Calculated properties

When a neutral Nb-site vacancy (V(Nb)) in ScNbInC [P6₃mc] (32-atom supercell, elemental reference states) is calculated with MACE-MPA-0 (machine-learned potential), the E_form is 3.65 eV.

When Al₅InP₃As₃ [Pm] is calculated with GFN1-xTB (tight binding), the volume per atom is 22.2 Å³ per atom.

When Bi at the Ge position (Bi(Ge)) in hafnium germanate (HfGeO₄) [Cmmm] (sublattice concentration 1/4) is calculated with HSE06 (remark: doubtful), the net spin magnetisation per cell is 0.000 μB and the maximum local spin moment is 0.000 μB.

We ran PBEsol on In2GaAlN4 [P3m1] and found that its cell length a is 3.329 Å and its length of lattice vector c is 21.86 Å.

We ran PBEsol on a freestanding sheet of Sc₆Se₃TeS₅ and found that its ⟨d_NN⟩ is 2.575 Å, its out-of-plane distance between the outermost atoms is 6.398 Å, its cell length a is 6.487 Å, its average bond length from Te to its 3 closest atoms is 2.797 Å and its average bond length from S to its 3 closest atoms is 2.605 Å.

We ran r2SCAN on a neutral Al-site vacancy (V(Al)) (site 3 of 3) in GaAl₃Sb₂As₂ [Pm] (periodic cell with 32 atoms) (remark: doubtful: the moment doesn't fit the electron count, so bands are partly filled on this k-mesh) and found that its net spin magnetisation per cell is 1.593 μB and its maximum local spin moment is 0.241 μB.

When a (112̄0) slab of HfTaN₂ [P6̄m2] (d_slab = 6.1 Å) is calculated with PBE, the D(E) averaged from about 0.2 eV below to about 0.2 eV above E_F is 0.441 states/eV per atom.

When the (11-20) surface of TiSiC2 [P3m1] (9.7 Å film) is calculated with PBE (remark: doubtful: it includes the strain energy of another functional's geometry), the γ_surf is 1.82 J/m^2.

We ran PBEsol on Ni₂Cu₃ [Immm] and found that its cell length a is 2.489 Å, its b lattice parameter is 3.543 Å, its length of lattice vector c is 12.42 Å, its crystallographic density D_x is 9.339 g/cm^3, its ⟨d_NN⟩ is 2.467 Å and its minimum atomic pair distance r_min is 2.457 Å.

When the (010) surface of Al3P2As [Imm2] (11.8 Å film) is calculated with PBE0@PBE, the ionization energy is 6.31 eV.

When Re at the W position (Re(W)) (site 3 of 3) in W₃MoSSe₇ [P3m1] (sublattice concentration 1/9) is calculated with PBE+D3(BJ), the substitution energy is 1.36 eV.

We ran PW91 on a neutral H interstitial in TaSi2 [P3112] (27-atom cell) and found that its D(E) averaged from about 0.4 eV below to about 0.4 eV above E_F is 0.295 states/eV per atom.